* Pb3SSeTe (space group C2/m), phosphorus on the sulfur site (PS), substitution level 1/6: GGA-PBEsol substitutional energy 1.68 eV
* wurtzite-stannite CdCu2SiSe4, tin on the selenium site (SnSe) (site 2 of 3), substitution level 1/16: GAM (remark: doubtful: it includes the strain energy of another functional's geometry) substitutional energy 2.23 eV
* Bi2Ni2ZrMg (space group Fdd2), tantalum on the zirconium site (TaZr), substitution level 1/4: WC (remark: doubtful: it includes the strain energy of another functional's geometry) substitutional energy 1.97 eV
* Sn8Ge7Si (space group P1), lead on the tin site (PbSn) (site 3 of 8), substitution level 1/16: DFT-LDA substitutional energy 0.39 eV
* wolframite-type scandium tantalate, germanium on the scandium site (GeSc), substitution level 1/4: r2SCAN+D3(BJ) substitutional energy 7.61 eV
* Al8CaSr3 (space group R3m), potassium on the strontium site (KSr) (next to 12 Al, 3 Ca and 1 Sr), substitution level 1/12: r2SCAN+SOC (remark: doubtful) substitutional energy 1.38 eV
* InAuNi2 (space group P4/mmm), silver on the gold site (AgAu), substitution level 1/8: rMS-RPBEl substitutional energy 0.55 eV
* Ag2HgGeS3Te (space group Cm), P substituting for Te, 1 in 4: r²SCAN substitutional energy 0.82 eV